First-principles data

With anisotropic Eliashberg theory in r2SCAN, we obtain for AlBe4Ni (F-43m) a superconducting temperature by anisotropic Eliashberg theory in r2SCAN, with any correction for spin-orbit coupling of 0.0 K.

Calculations on Ti6ON (P-31c) with anisotropic Eliashberg theory in r2SCAN yield a superconducting temperature by anisotropic Eliashberg theory in r2SCAN, with any correction for spin-orbit coupling of 0.0 K.

With anisotropic Eliashberg theory in r2SCAN, we obtain for Sc2NaS3 (P-3m1) (spin-orbit: if heavy) a superconducting temperature by anisotropic Eliashberg theory in r2SCAN, with any correction for spin-orbit coupling of 0.2 K.

Calculations on Cd3RhLa (Pnma) (spin-orbit: if heavy) with anisotropic Eliashberg theory in r2SCAN yield a superconducting temperature by anisotropic Eliashberg theory in r2SCAN, with any correction for spin-orbit coupling of 1.4 K.

Calculations on Cu4CaP2 (P42/mnm) with anisotropic Eliashberg theory in r2SCAN yield a superconducting temperature by anisotropic Eliashberg theory in r2SCAN, with any correction for spin-orbit coupling of 0.0 K.

With anisotropic Eliashberg theory in r2SCAN, we obtain for Ni4Zr3As4 (Immm) (spin-orbit: if heavy) a superconducting temperature by anisotropic Eliashberg theory in r2SCAN, with any correction for spin-orbit coupling of 0.0 K.

With anisotropic Eliashberg theory in r2SCAN, we obtain for RuZr3 (I-42m) (spin-orbit: if heavy) a superconducting temperature by anisotropic Eliashberg theory in r2SCAN, with any correction for spin-orbit coupling of 10.0 K.

Calculations on Mn5Si3-type Zr5Si3 (P63/mcm) with anisotropic Eliashberg theory in r2SCAN yield a superconducting temperature by anisotropic Eliashberg theory in r2SCAN, with any correction for spin-orbit coupling of 0.0 K.